Calculated properties

| Crystal | Space group | System | Method | Remark | Result |
|---|---|---|---|---|---|
| ZrIn3 | I4/mmm | - | DFT-PBEsol | - | near-Fermi-level density of states (DOS, window half-width ≈ 0.4 eV) 0.299 states/eV per atom |
| Zr-Tl-Cd compound ZrTl$_{3}$Cd$_{3}$ | R3m | (2,2) superlattice | DFT-PBEsol | - | near-Fermi-level density of states (DOS, window half-width ≈ 0.4 eV) 0.418 states/eV per atom |
| AuAlZn | P4/nmm | 1 + 1 superlattice | DFT-PBEsol | - | near-Fermi-level density of states (DOS, window half-width ≈ 0.4 eV) 0.340 states/eV per atom |
| Cr$_{3}$Mo$_{3}$Si$_{2}$ (chromium molybdenum silicide) | R32 | (1,1) superlattice | DFT-HSE06 | - | near-Fermi-level density of states (DOS, window half-width ≈ 0.4 eV) 0.420 states/eV per atom |
| Ta-Nb-W-Al compound TaNbWAl | P4mm | (3,3) superlattice | DFT-PBEsol | - | near-Fermi-level density of states (DOS, window half-width ≈ 0.4 eV) 0.666 states/eV per atom |
| Co-Ni-Pd compound Co$_{8}$NiPd | Pmmm | (1,1) superlattice | DFT-r2SCAN | - | near-Fermi-level density of states (DOS, window half-width ≈ 0.4 eV) 0.863 states/eV per atom; spin polarisation in the vicinity of the Fermi level -69.25 %; largest on-site spin moment 1.947 μB |
| Zr-Pd-Au-Ga compound Zr$_{2}$PdAuGa$_{2}$ | P-6m2 | (1,1) superlattice | LDA (VWN) | - | near-Fermi-level density of states (DOS, window half-width ≈ 0.4 eV) 0.662 states/eV per atom |
| ordered Pt$_{3}$Al$_{0.5}$Ga$_{0.5}$ | Fm-3m | (1,1) superlattice | optPBE-vdW | - | near-Fermi-level density of states (DOS, window half-width ≈ 0.4 eV) 0.603 states/eV per atom |
| C15 LaOs2 | Fd-3m | - | DFT-PBEsol | - | near-Fermi-level density of states (DOS, window half-width ≈ 0.4 eV) 1.220 states/eV per atom; elastic stiffness constant C$_{11}$ 190.7 GPa; elastic stiffness constant C$_{12}$ 203.3 GPa; elastic stiffness constant C$_{44}$ 11.50 GPa |
| TaNiP (tantalum nickel phosphide) | Pnma | - | DFT (LDA) | - | near-Fermi-level density of states (DOS, window half-width ≈ 0.4 eV) 0.353 states/eV per atom |
| La$_{2}$AuZnSi$_{2}$ (lanthanum gold zinc silicide) | P-6m2 | - | DFT-PBEsol | - | near-Fermi-level density of states (DOS, window half-width ≈ 0.4 eV) 0.693 states/eV per atom |
| TaNi4Zn | F-43m | - | DFT (LDA) | - | near-Fermi-level density of states (DOS, window half-width ≈ 0.4 eV) 0.759 states/eV per atom; Hill-averaged shear modulus G$_{H}$ 101.7 GPa; E$_{Hill}$ 267.8 GPa; elastic stiffness constant C$_{11}$ 343.5 GPa; elastic stiffness constant C$_{12}$ 192.0 GPa; elastic stiffness constant C$_{44}$ 123.9 GPa |
| Co$_{2}$ZrSi$_{2}$ (cobalt zirconium silicide) | I4/mmm | - | DFT (LDA) | - | near-Fermi-level density of states (DOS, window half-width ≈ 0.4 eV) 0.598 states/eV per atom |
| Hf-Zr-Cu-Ga compound HfZrCu$_{2}$Ga$_{2}$ | P-3m1 | (1,1) superlattice | DFT-HSE06 | - | near-Fermi-level density of states (DOS, window half-width ≈ 0.4 eV) 0.490 states/eV per atom |
| Sc-Ti-Co compound ScTi$_{2}$Co | P2$_{1}$/m | - | MS-PBEl | - | near-Fermi-level density of states (DOS, window half-width ≈ 0.4 eV) 1.238 states/eV per atom |
| Nb-W-Al compound Nb$_{2}$WAl | P4/mmm | - | MS-B86bl | - | near-Fermi-level density of states (DOS, window half-width ≈ 0.4 eV) 0.711 states/eV per atom |
| Cr$_{2}$Co$_{2}$SiGe | P-3m1 | (2,2) superlattice | DFT-PBEsol | - | near-Fermi-level density of states (DOS, window half-width ≈ 0.4 eV) 1.078 states/eV per atom; spin polarisation in the vicinity of the Fermi level 23.93 %; largest on-site spin moment 1.757 μB |
| MgAgHf$_{2}$Zr$_{2}$Pd$_{2}$ | P4mm | (2,2) superlattice | DFT-PBEsol | - | near-Fermi-level density of states (DOS, window half-width ≈ 0.4 eV) 0.556 states/eV per atom |
| Mn2Co2SiGe | P-6m2 | 1 + 1 superlattice | DFT-HSE06 | - | near-Fermi-level density of states (DOS, window half-width ≈ 0.4 eV) 0.230 states/eV per atom; spin polarisation in the vicinity of the Fermi level 1.58 %; largest on-site spin moment 3.698 μB |
| Co$_{4}$Al$_{4}$GaGe (cobalt aluminum gallium germanide) | P-3m1 | (1,1) superlattice | DFT-r2SCAN | - | near-Fermi-level density of states (DOS, window half-width ≈ 0.4 eV) 0.671 states/eV per atom |
| Cu6TiIn | P21/m | 2 + 2 superlattice | r2SCAN+SOC | - | near-Fermi-level density of states (DOS, window half-width ≈ 0.4 eV) 0.383 states/eV per atom |
| Nb-In-Sn compound Nb$_{6}$InSn | Pm-3 | (1,1) superlattice | WC | doubtful: the average over energy may be far from the value at the Fermi level itself, and can even change the other way | near-Fermi-level density of states (DOS, window half-width ≈ 0.4 eV) 1.273 states/eV per atom |
| Mo-Cd compound Mo$_{3}$Cd | Pm-3n | - | DFT-PBEsol | doubtful: the average over energy may be far from the value at the Fermi level itself, and can even change the other way | near-Fermi-level density of states (DOS, window half-width ≈ 0.4 eV) 0.649 states/eV per atom |
| Mn-Ir compound MnIr$_{3}$ | P6$_{3}$/mmc | - | MS2 | not the ground state | near-Fermi-level density of states (DOS, window half-width ≈ 0.4 eV) 1.049 states/eV per atom; spin polarisation in the vicinity of the Fermi level 47.74 %; largest on-site spin moment 2.874 μB |
| W-Co compound WCo$_{5}$ | Cmmm | - | DFT (LDA) | - | near-Fermi-level density of states (DOS, window half-width ≈ 0.4 eV) 1.442 states/eV per atom; spin polarisation in the vicinity of the Fermi level -8.25 %; largest on-site spin moment 0.602 μB |
| Nb$_{5}$RuSiGe | P-4m2 | (2,2) superlattice | rev-vdW-DF2 | - | near-Fermi-level density of states (DOS, window half-width ≈ 0.4 eV) 0.511 states/eV per atom |
| Ti$_{2}$W$_{2}$C$_{3}$ (titanium tungsten carbide) | C2/m | - | OFR2 | - | near-Fermi-level density of states (DOS, window half-width ≈ 0.4 eV) 0.347 states/eV per atom |
| Ir2SnGe | P-6m2 | 1 + 1 superlattice | DFT-HSE06 | - | near-Fermi-level density of states (DOS, window half-width ≈ 0.4 eV) 0.286 states/eV per atom |
| Ta-Nb compound TaNb$_{5}$ | P-3m1 | - | SOGGA | - | near-Fermi-level density of states (DOS, window half-width ≈ 0.4 eV) 1.376 states/eV per atom |
| Fe-Pd-Pt-Ni compound Fe$_{3}$Pd$_{2}$Pt$_{2}$Ni | I4mm | (1,1) superlattice | DFT-HSE06 | doubtful: the cells may be in different spin or electronic states, so their differences needn't come from the stated change | near-Fermi-level density of states (DOS, window half-width ≈ 0.4 eV) 0.247 states/eV per atom; spin polarisation in the vicinity of the Fermi level -14.14 %; largest on-site spin moment 3.655 μB |
| MgPt$_{2}$Si$_{2}$ (magnesium platinum silicide) | Cmcm | - | M11-L | - | near-Fermi-level density of states (DOS, window half-width ≈ 0.4 eV) 0.236 states/eV per atom |
| MgLa$_{2}$CN | Cmmm | (1,1) superlattice | revTPSS | - | near-Fermi-level density of states (DOS, window half-width ≈ 0.4 eV) 0.470 states/eV per atom |